First-principles data

Ir2GaSb (P-6m2) was studied in DFT-PBE, where its lattice constant a equals 3.899 Å, its length of lattice vector c equals 5.557 Å, its mass per unit volume equals 13.07 g/cm³ and its average distance from each atom to its closest neighbor equals 2.631 Å.
Within DFT-PBEsol, the Rh-Co compound RhCo₇ (C2/m) is found to have a min. Co–1NN distance of 2.411 Å and a longest Co–neighbour distance in the first coordination sphere of 2.573 Å.
FePtPd (Imm2) was studied in PBE+rVV10L, where its calculated band-gap energy equals 0.00 eV.
Within GFN1-xTB (tight binding), SnGeSi₄N₈ (Pm) is found to have a volume of 11.9 Å³ per atom.